InGaZnO4 (amorphous, low density, 5.24 g/cm³), O atom (bonded to 1 Ga and 2 Zn; 3.41 Å from the defect) at an O vacancy holding one H (charge -1; as H on metal; the missing O was bonded to 2 Ga and 1 Zn; nearest metals Ga at 1.8 Å, Ga at 1.9 Å, Zn at 2.4 Å, Zn at 3.1 Å and Zn at 3.3 Å) by r2SCAN meta-GGA (remark: not checked against measurements; a learned potential made the glass; metals trap two of the electrons, and in HSE06 such forms are almost never as stable as charge +1; without the cell's charged background, about 0.2 eV higher per unit of positive charge; with the core hole its sign may differ) → initial-state O 1s binding-energy shift (relative to its element's mean in the defect-free film) -0.31 eV, initial-state O 1s binding-energy shift (relative to the same atom without the defect) 0.24 eV